DFT results

DFT-HSE06 predicts that Sc on a lattice site in c-silicon (charge 0, spin 1/2, about Cs symmetry, nucleus: Si with 4 Si at 2.35 to 2.36 Å, 7.19 Å from the atom with the most spin) (remark: sensitive to the k-mesh; the isotropic part lacks core polarization) has a principal ²⁹Si hyperfine value (smallest in size) of -2.63 MHz, a principal ²⁹Si hyperfine value (middle in size) of -2.84 MHz and a principal ²⁹Si hyperfine value (largest in size) of -6.23 MHz.